Simulation summary

r2SCAN on HSE06 geometries predicts that the (Mg<sub>Hf</sub> + Ta<sub>Hf</sub>) complex in monoclinic hafnium oxide (charge 0, spin 1/2, about C1 symmetry, nucleus: Hf with 7 O at 2.03 to 2.21 Å, 2.17 Å from the atom with the most spin) (remark: this charge is never the stable one) has a spin density integrated over the atom's Voronoi cell of -0.013 electrons. r2SCAN predicts that C diffusion along the coincidence interface of Mo(110) with bcc Ta(110) (heterointerface cell of 9:8 surface cells at 19.5°, Ta lattice strained to fit by 1.1% and 1.1%) (remark: this method missed its lab check; an idealized interface; metastable, as the host can rebuild around the defect; the defect probably lies lower away from the interface; an atom of the conductor has entered the other material) has a relative energy of interstitial C, referenced to the most stable C state there of 0.00 eV. CCSD(T)//ωB97X-D3(BJ) gives the gas-phase formation of SiH<sub>2</sub>ClI and SiI(CH<sub>3</sub>)<sub>3</sub> from SiH<sub>2</sub>I<sub>2</sub> and SiCl(CH<sub>3</sub>)<sub>3</sub> via ligand exchange (remark: not checked against measurements) a reaction enthalpy ΔH<sub>r</sub> (298 K) of 1.2 kJ mol⁻¹. LAK on r2SCAN geometries predicts that the P-4m2 phase of InAlP<sub>2</sub> with silicon substituted for 6.25% of its indium atoms (6.8×10²⁰ dopants per cm³) (ordered alloy, periodic dopants in charge state q = 0, undoped lattice parameters from r2SCAN, w/o SOC) (remark: not checked against measurements) has a Fermi energy referenced to the CBM (RBA, dopant-free host, same electron density) of 0.248 eV and a rigid-band DOS at E<sub>F</sub> of the host at the same n-type carrier concentration of 5.2e+21 per eV per cm³. DD-PBE0 on HSE06 geometries gives the point defect Cu<sub>Ge</sub> in rutile germanium dioxide (P4<sub>2</sub>/mnm) (charge 0, spin 3/2, about Cs symmetry, nucleus: Cu with 6 O at 1.90 to 1.98 Å, part of the defect and with the most spin) (remark: transition-metal guests' couplings missed their lab check; the orbital term is left out, and may be large) a ⁶³Cu anisotropic hyperfine constant b (A∥ = a + 2b) of -10.2 MHz. r2SCAN gives Cu in place of Sc at the Al<sub>3</sub>Sc(111)/AlN(000-1) (wurtzite, N-terminated) coincidence interface (solute coverage 1 atom per 1.16 nm², 4:13 coincidence cell, 13.9° rotation, AlN strained 3.2% and 3.2%) (remark: not checked against measurements; an idealized interface, with no sites tried inside the AlN; the conductor would break within itself first; the fracture surfaces are metastable; includes a transfer of charge that parted faces wouldn't have) an E<sub>seg</sub> at the AlN fracture surface vs. a bulk Al<sub>3</sub>Sc substitutional site (negative = bound) of -1.22 eV. r2SCAN+rVV10 predicts that the band of the antisymmetric C-H stretch of CH3 bonded to Si (4 modes per cell) at the reacting site after the step O-H* + SiMe3(NC4H8) → O-SiMe2(NC4H8)* + CH4 on α-cristobalite SiO2(101) with 4.9 single silanols per nm² (1.6 nm² cell) (remark: not checked against measurements; the product may have lower forms) has an infrared intensity I<sub>⊥</sub> (per cell, field perpendicular to the surface plane) of 8.6 km/mol. r2SCAN+rVV10 predicts that the band of the bend of OH bonded to two Al (the highest in wavenumber of 4 such; one mode per cell) at the reacting site after the step O-H* + Si(nPr)Cl3 → O-Si(nPr)Cl2* + HCl on hydroxylated (0001) surface of α-Al<sub>2</sub>O<sub>3</sub> at a bridging OH coverage of 15.3 nm⁻² (in-plane cell area of 1.4 nm²) (remark: such values missed their lab check in r2SCAN+rVV10; the product may have lower forms) has a harm. freq. of 1085 1/cm and a harmonic wavenumber with deuterium substituted for hydrogen of 797 1/cm. r2SCAN on HSE06 geometries predicts that Al on Mg's site next to interstitial H in MgO (Fm-3m) (charge +1, spin 1/2, about Cs symmetry, nucleus: O with 1 H at 1.91 Å and 6 Mg at 2.06 to 2.18 Å, 1.91 Å from the atom with the most spin, mean of 2 alike) (remark: this charge is never the stable one; in a test radical the isotropic part was over 25% off the all-electron value) has an isotropic ¹⁷O hyperfine constant A<sub>iso</sub> of -94.2 MHz and a ¹⁷O dipolar hyperfine coupling T (A∥ = a<sub>iso</sub> + 2T) of -21.8 MHz. HSE06 predicts that interstitial Co in zinc-blende GaAs (F-43m) (charge +1, spin 1, about Td symmetry, nucleus: As with 4 Ga at 2.45 to 2.46 Å, 6.34 Å from the atom with the most spin, mean of 24 alike) (remark: the isotropic part lacks core polarization; in a test radical the isotropic part was over 25% off the all-electron value) has a Fermi contact hyperfine constant of ⁷⁵As of 1.45 MHz and a ⁷⁵As anisotropic hyperfine constant b (A∥ = a + 2b) of 0.22 MHz. HSE06 on r2SCAN geometries predicts that a Ga atom (bonded to 5 O at 1.84 to 2.09 Å) in non-crystalline Ga<sub>2</sub>O<sub>3</sub> (pristine, quenched model 6) (remark: such values missed their lab check; a learned potential made the glass) has a NQCC C_Q for Ga-71 of 9.3 MHz. PBEsol on r2SCAN geometries gives the N PKA in disilicon dinitride oxide (Si2N2O-type structure (a > b > c), 3 Si neighbours, 200 atoms, 0 K, knock-on launched ≈3° from [-100], 76° off the nearest bonded-neighbour direction, 0.2 Å impact parameter with the N atom 3.9 Å ahead, single 18.8 eV recoil) (remark: not checked against measurements) a stored defect energy after relaxation of 7.66 eV. DD-PBE0 on HSE06 geometries predicts that interstitial Co in zinc-blende SiGe (F-43m) (an ordered alloy, charge 0, spin 3/2, about Td symmetry, nucleus: Ge with 4 Si at 2.40 to 2.43 Å and 1 Co at 2.80 Å, 2.8 Å from the atom with the most spin, mean of 6 alike) has a spin density integrated over the atom's Voronoi cell of 0.007 electrons. transition-state theory on r2SCAN on r2SCAN+rVV10 geometries predicts that one Kr atom in glassy Zr<sub>2</sub>Al<sub>2</sub>O<sub>7</sub> (remark: not checked against measurements; a learned potential made the glass; uncertain by an order of magnitude or more; a real film may be far more permeable; in some cells the gas only turns or shifts at the saddle, or a lower path may be missing, or what the saddle joins is unconfirmed, or the barrier is only a lower bound for its path) has a 5-cell median of log₁₀ permeability at 25 °C in the dilute limit, with permeability in mol·m/(m²·s·Pa) of -127.4, a 5-cell median of log₁₀ permeability at 200 °C in the dilute limit, with permeability in mol·m/(m²·s·Pa) of -85.7 and a 5-cell median of log₁₀ permeability at 400 °C in the dilute limit, with permeability in mol·m/(m²·s·Pa) of -64.6. r2SCAN gives an In atom (bonded to 6 O; 2.56 Å from the defect) at interstitial H (charge +1; as a hydroxyl; nearest metals Zn at 2.5 Å, In at 2.6 Å, Zn at 2.7 Å, Ga at 2.9 Å and Zn at 2.9 Å) in a-In–Ga–Zn–O with cation ratio In:Ga:Zn = 2:1:1 (remark: such values missed their lab check, which had only other elements; a learned potential made the glass; includes a lasting rearrangement of the glass) a nuclear quadrupole interaction constant C_Q(¹¹⁵In) of 188 MHz and an asymmetry parameter η of the electric field gradient tensor of 0.72. optB88-vdW on rev-vdW-DF2 geometries gives an ordered monolayer of the alkyne C20H38 (R-C≡CH → RCC* + ½ H2, R = octadecyl) on clean platinum (111) surface (5 × 10¹⁴ molecules/cm², 1 per cell) (remark: not checked against measurements; noisy by about 0.05 eV) a work function of the bare surface of 5.99 eV. r2SCAN+rVV10 gives the reaction Zr* + 4 F* + 4 C2H6(g) → Zr vacancy + Zr(C2H5)4(g) + 4 HF(g) at a top Zr atom (originally bonded to 6 F; already out on the surface, 6.4 Å from its lattice site) on fluorinated m-ZrO<sub>2</sub>(-111), F areal density 18.0 × 10¹⁴ cm⁻² (rebuilt surface, 1.33 nm² simulation cell) (remark: this method missed its lab check on which materials etch; the surface has many rebuilt forms, and lower ones may exist; the surface is metastable, as it has a lower form) an overall reaction energy, normalized per atom removed of 12.82 eV. transition-state theory on PBEsol with r2SCAN+rVV10's prefactor predicts that a single Co adatom on Mo(110) with Pb in a quarter of its top layer (remark: not checked against measurements; the adatom is metastable, as it's lower once it enters or rearranges the surface; the added element's arrangement is assumed) has a surface-diffusion hop rate per path, lowest-barrier direction, 25 °C of 5.4e-08 s⁻¹, a surface-diffusion hop rate per path, lowest-barrier direction, 100 °C of 0.00053 s⁻¹, a surface-diffusion hop rate per path, lowest-barrier direction, 250 °C of 19 s⁻¹ and a surface-diffusion hop rate per path, lowest-barrier direction, 400 °C of 6200 s⁻¹. CCSD(T)//ωB97X-D3(BJ) gives the gas-phase dissociative ionization e⁻ + Y(tBu)Cl2 → Y(tBu)Cl + Cl⁺ + 2 e⁻ (remark: not checked against measurements) a thermochemical threshold at 0 K of 18.30 eV. rev-vdW-DF2 predicts that the band of the bend of OH bonded to two Zn (the lower in wavenumber of 2 such; one mode per cell) at the reacting site after the step O-H* + Si(OEt)4 → O-Si(OEt)3* + EtOH on amorphous InGaZnO<sub>4</sub> with 6.9 OH/nm² (in-plane cell area of 1.2 nm²) (remark: such values missed their lab check in r2SCAN+rVV10; one small patch, and a learned potential made the glass; the product may have lower forms) has a harm. freq. of 835 1/cm. r2SCAN gives Ti on Ga's site with added H near the interface of amorphous Al2O3 on β-Ga2O3(-201) (depth 2.3 Å in β-Ga<sub>2</sub>O<sub>3</sub> (from interface 1)) (remark: one site in one model; shallow levels aren't counted; its depth differs with its charge) a favoured charge state q at E<sub>F</sub> = E<sub>VBM</sub> of β-Ga<sub>2</sub>O<sub>3</sub> of 2 e and a stable defect charge with Fermi energy at the conduction band bottom of β-Ga<sub>2</sub>O<sub>3</sub> of 1 e. r2SCAN on HSE06 geometries predicts that the (Li<sub>Al</sub> + V<sub>N</sub>) complex in w-aluminum nitride (charge +2, spin 1/2, about Cs symmetry, nucleus: N with 4 Al at 1.89 to 1.90 Å, 2.9 Å from the atom with the most spin, mean of 2 alike) (remark: in a test radical the isotropic part was over 25% off the all-electron value) has an isotropic hyperfine parameter A<sub>iso</sub> of ¹⁴N of 4.03 MHz and a ¹⁴N dipolar HFCC A<sub>dip</sub> (A∥ = A<sub>iso</sub> + 2A_dip) of 2.94 MHz. HSE06 on r2SCAN geometries gives an O atom (bonded to 2 In and 1 Ga; 3.91 Å from the defect) at an O vacancy (charge 0; the missing O was bonded to 2 In and 1 Ga; nearest metals In at 1.6 Å, Ga at 1.6 Å, In at 2.3 Å, In at 3.2 Å and Ga at 3.5 Å) in a-InGaO (In:Ga = 3:1) (remark: such values missed their lab check; a learned potential made the glass) a ¹⁷O NMR quadrupolar coupling parameter C_Q of 6.07 MHz. PBEsol gives the interstitial O atom diffusing along the (011) twin boundary of C54-structure TiSi<sub>2</sub> (with a the shortest axis and c the longest) (remark: not checked against measurements) a diffusion barrier along [100] of 0.92 eV, a diffusion barrier along [01-1] of 0.68 eV, a lowest-direction migration energy relative to bulk of 0.32 eV and a migration barrier in the easiest direction minus the bulk's, plus the segregation energy of -0.41 eV.